Calculated properties

* Mo3Ir in Pm-3n, La substituting for Mo, 1 in 24: mBEEF density of states within about 0.4 eV of the Fermi level 1.081 states/eV per atom
* orthorhombic YZrCoNiAl in Pmm2: BEEF-vdW density of states within about 0.4 eV of the Fermi level 0.958 states/eV per atom
* monoclinic Hf2Mo3Si4 in P2_1/c: rev-vdW-DF2 density of states within about 0.4 eV of the Fermi level 0.550 states/eV per atom
* A15 W, Ca at a substitutional site (12-fold site), sublattice concentration 1/32: TPSS density of states within about 0.4 eV of the Fermi level 0.560 states/eV per atom
* hexagonal BaAu4In6 in P-6m2, substitutional Pb on the In site (11-fold site), sublattice concentration 1/18: PBEsol (remark: doubtful) density of states within about 0.4 eV of the Fermi level 0.389 states/eV per atom
* Ta5Al3C in P-31m: BEEF-vdW density of states within about 0.4 eV of the Fermi level 0.413 states/eV per atom
* tetragonal Zr2Ru3In in P4/mmm: HSE06 density of states within about 0.4 eV of the Fermi level 0.297 states/eV per atom
* monoclinic Ti2CoCu3Al2 in Pm: HSE06 density of states within about 0.4 eV of the Fermi level 0.442 states/eV per atom